Computed values

According to PET-OMAD-S (machine-learned potential), a (11-20)-oriented AlBAs2 surface (#160) (16.4 Å thick) has a surface energy of 0.53 J m-2. When Si3N4 (phase not stated) is measured, the mean surface energy is 1.8 J/m² (powder, clean, not oxidised). According to RPBE, the (0001) surface of beta-Si3N4 (P63/m) (4.4 Å film) (remark: doubtful: it includes the strain energy of another functional's geometry) has a surface energy of 2.75 J m-2. In experiments on Co (Fm-3m), the mean surface energy is 2.282 J/m² (high temperature, near melting point). At the EAM (force field) level, a (001)-oriented fcc Co surface (19.3 Å thick) shows a surface energy of 2.47 J m-2. According to PBE, a (110)-oriented Ti3Nb2N5 surface (#139) (4.3 Å thick) (remark: doubtful: it includes the strain energy of another functional's geometry) has a surface energy of 1.19 J m-2. At the PBEsol level, the (010) surface of Al2B2N3P (Cm) (5.4 Å film) shows a surface energy of 1.16 J m-2. At the PET-OMAD-S (machine-learned potential) level, the (110) surface of W2AlSi3 (P4mm) (4.6 Å film) shows a surface energy of 2.25 J m-2. At the PBE level, a (11-20)-oriented GaAlInP3 surface (#156) (4.0 Å thick) (remark: doubtful: it includes the strain energy of another functional's geometry) shows a surface energy of 0.56 J m-2. At the PBEsol level, a (110)-oriented Si2CGe surface (#122) (7.0 Å thick) shows a surface energy of 1.59 J m-2. At the PBEsol level, a (100)-oriented ordered Mg0.2Hg0.8Te surface (#119) (6.9 Å thick) shows a surface energy of 0.24 J m-2. At the PBE level, a (11-20)-oriented GaAl4As4Sb surface (#160) (6.1 Å thick) (remark: doubtful: it includes the strain energy of another functional's geometry) shows a surface energy of 0.66 J m-2. According to PBE, a (001)-oriented cubic SrSi2 surface (4.9 Å thick) has a surface energy of 0.80 J m-2. According to PBE, a (100)-oriented LiFeP surface (#129) (5.5 Å thick) (remark: doubtful) has a surface energy of 1.65 J m-2.